At the DFT-r2SCAN level, HfPdP (P-62m) shows a density of 11.16 g/cm³, a mean distance to the nearest neighbour of 2.487 Å, a lattice constant a of 6.487 Å, a lattice constant c of 3.869 Å and a mean distance from the P site to its first shell of neighbours of 2.520 Å. According to EAM (force field), Ta$_6$PdAu (P4/mmm, no. 123) has a bulk modulus of 181 GPa. According to r2SCANh, CSe$_2$ (Pbcn, no. 60) has a theoretical band gap of 2.8 eV. At the SevenNet-l3i5 (machine-learned potential) level, Eu (P6$_3$/mmc, no. 194) shows an elastic constant C44 of 6.38 GPa, a Poisson's ratio (Hill average) of 0.321, a longitudinal speed of sound in a polycrystal of 2.027 km/s, a transverse speed of sound in a polycrystal of 1.041 km/s and an elastic Debye temperature of 98.80 K. As measured, Eu (Im-3m) has a longitudinal speed of sound of 1.931 km/s (293 K), a transverse speed of sound of 1.237 km/s (293 K) and a Debye temperature of 107 K (determined at low temperature). As measured, Eu (bcc, Im-3m) has a Poisson's ratio of 0.167. At the r2SCAN+SOC level, gamma-InSe (R3m, no. 160) (remark: doubtful: it includes the strain energy of another functional's geometry) shows an energy relative to the P63/mmc structure of 0.28 meV/atom. According to HSE06+D3(BJ), AlSiTe$_3$ (C2/m, no. 12) has a theoretical smallest direct gap of 1.798 eV. According to rMS-RPBEl, InMgSb (R3m) (-3.6% biaxial strain in the (0001) plane, other dimensions held) has a theoretical band gap of 0.0 eV. At the DFT-HSE06 level, RbMgAuTe$_2$ (I-4m2, no. 119) shows a volume of 32 Å³/atom. At the HSEsol level, C12H8N2O4 (P-1) (at 1 GPa) shows a mean electron effective mass of 0.89 m_e. At the rVV10 level, C$_{12}$H$_{12}$N$_2$Te$_2$ (P-1, no. 2) (at 2 GPa) shows a theoretical smallest direct gap of 1.012 eV. According to DFT-PBEsol, BaPdP (P63/mmc) has a formation energy of -1.0 eV/atom. At the PBEsol+SOC level, Cr3Au (Pm-3n) (on the lattice of V3Au) shows a net magnetic moment of 0.0 μB/atom.